At the HISS level, germanium on the titanium site in anatase (TiO2) (net spin 1 μB at charge +1 and 0 μB at charge 0) (remark: the host also self-traps holes; from an extrapolated curve; such barriers missed their lab check, and real ones can be far lower) shows a classical hole capture barrier at charge 0 from the configuration coordinate diagram of 0.02 eV and a Marcus-theory energy barrier to hole capture, initial charge 0 of 0.03 eV. At the HSE06 hybrid DFT level, a complex of a gallium vacancy and zirconium on the gallium site in beta-Ga2O3 in C2/m (on the Ga site with 4 O neighbours at a mean 1.84 Å and the Ga site with 4 O neighbours at a mean 1.84 Å, net spin 2 μB at charge 0 and 1 μB at charge -1) (remark: it has rearranged away from the named sites; one charge is never the lowest (negative U); the carrier changes its orbital on the way; from an extrapolated curve; such barriers missed their lab check, and real ones can be far lower) shows a classical thermal barrier for electron capture from the 1D configuration-coordinate model, starting charge state 0 of 0.18 eV. At the DD-r2SCAN level, a complex of a substitutional tin impurity and a substitutional indium impurity in Si (net spin 1 μB at charge 0 and 0 μB at charge -1) (remark: the pair isn't bound at some charges; from an extrapolated curve; such barriers missed their lab check, and real ones can be far lower) shows a classical thermal barrier for electron capture from the 1D configuration-coordinate model, starting charge state 0 of 0.67 eV and a classical hole capture barrier at charge -1 from the configuration coordinate diagram of 0.18 eV. According to HISS, In on Hf's site next to interstitial H in monoclinic HfO2 in P21/c (net spin 1 μB at charge -1 and 0 μB at charge -2, in a metastable form at charge -1) (remark: one charge is never the lowest (negative U); the pair isn't bound at some charges; the host also self-traps holes; such barriers missed their lab check, and real ones can be far lower) has a classical hole capture barrier at charge -2 from the configuration coordinate diagram of 0.69 eV and a Marcus-theory energy barrier to hole capture, initial charge -2 of 0.23 eV.